First-principles data

r2SCAN with a full core hole gives an O atom (neighbours Zn at 1.82 Å (which has 3 O), Zn at 1.86 Å (4 O), Zn at 1.97 Å (4 O); 3.28 Å from the defect) at an O vacancy (charge 0; the missing O was bonded to 2 Ga and 2 Zn; nearest metals Ga at 1.4 Å, Ga at 1.6 Å, Zn at 2.3 Å, Zn at 2.8 Å and Zn at 2.9 Å) in amorphous Ga-Zn mixed oxide with a molar Ga-to-Zn ratio of 1:1 (spectral broadening 1 eV, measured ZnO peak used as the energy calibration standard) (remark: not checked against measurements; a learned potential made the glass) a peak cross-section of the O K-edge absorption (1st of 3 peaks) of 0.81 Mb, a peak cross-section of the O K-edge absorption (2nd of 3 peaks) of 0.85 Mb and a peak cross-section of the O K-edge absorption (3rd of 3 peaks) of 0.48 Mb. r2SCAN with a full core hole gives an O atom (neighbours Ga at 1.87 Å (which has 4 O), Zn at 1.96 Å (4 O), Zn at 2.02 Å (4 O), Zn at 2.07 Å (4 O)) in a-InGaZnO₄ at a low density of 5.53 g/cm³ (sample 7, generated by quenching, no defect introduced, smeared by 1 eV, energy axis anchored to the peak position measured for ZnO) (remark: not checked against measurements; a learned potential made the glass) a peak cross-section of the O K-edge absorption (the only peak) of 1.33 Mb. LAK with a full core hole on r2SCAN geometries predicts that an O atom (neighbours Ga at 1.83 Å (which has 4 O), In at 2.08 Å (5 O), In at 2.20 Å (6 O)) in amorphous In-Ga oxide (In:Ga = 1:2) (defect-free, quenched sample 3, 1 eV broadening, energy scale calibrated to ZnO's measured peak) (remark: not checked against measurements; a learned potential made the glass) has a peak cross-section of the O K-edge absorption (1st of 2 peaks) of 0.85 Mb and a peak cross-section of the O K-edge absorption (2nd of 2 peaks) of 1.13 Mb. r2SCAN with half a core hole predicts that an O atom (neighbours Zn at 1.97 Å (which has 4 O), In at 2.03 Å (5 O), In at 2.13 Å (6 O)) in a-InGaZnO (In:Ga:Zn = 2:1:3) (sample 6, generated by quenching, no defect introduced, smeared by 1 eV, energy axis anchored to the peak position measured for ZnO) (remark: not checked against measurements; a learned potential made the glass) has a peak cross-section of the O K-edge absorption (1st of 2 peaks) of 1.20 Mb and a peak cross-section of the O K-edge absorption (2nd of 2 peaks) of 0.74 Mb.